formula  space group  theory  remark  highest zone-center phonon frequency [cm-1]
Cu2CoSnS4  I-42m  vdW-DF-cx  without LO-TO splitting  331